First-principles data

Crystal; Symmetry; Case; Method; Remark; Result
Al2 Co1 Fe1; P4/mmm, #123; -; PBEsol+DMFT; -; "maximum long-time d-shell magnetic moment in the paramagnetic phase 0.516 Bohr magnetons; largest instantaneous d-shell moment m_inst 1.698 Bohr magnetons"
Ag1 Al1 Sc4 Zn2; R3̄m, #166; (101̄0) surface, 4.1 Å thick film; DFT-HSE06; -; density of electronic states g(E) within roughly 0.2 eV on either side of the Fermi level 0.803 states/eV per atom
Mg1 Na2 Se4 Sn1; I4̄, #82; (100) surface, 17.2 Å thick film; HISS; doubtful: it includes the strain energy of another functional's geometry; surface energy γ 0.3 J/m2
Al1 In1 Zr2; P4/mmm, #123; (110) surface, 6.5 Å thick film; DFT-HSE06; doubtful: it includes the strain energy of another functional's geometry; surface energy γ 1.5 J/m2
Ag2 Cu1 Mg1; I4̄m2, #119; (100) surface, 9.8 Å thick film; DFT-PBEsol; -; density of electronic states g(E) within roughly 0.2 eV on either side of the Fermi level 0.363 states/eV per atom
As4 Au1 Ba2 Cu3; C222, #21; As-site Sn (site 1 of 3), 1 of 12 replaced; DFT-HSE06; -; energy of substitution 0.4 eV
RhPt3; Pm-3m; Pd substituting for Pt, 3.7% Pd; DFT-r2SCAN; -; "cell length a 3.905 Å; average nearest-neighbor distance at the 12-coordinate dopant site 2.761 Å; ΔV_atom/V_atom -0.114 %"
Mo2 Nb2 Zr1; Cmcm, #63; (001) surface, 9.3 Å thick film; r2SCAN+rVV10; -; density of electronic states g(E) within roughly 0.2 eV on either side of the Fermi level 1.124 states/eV per atom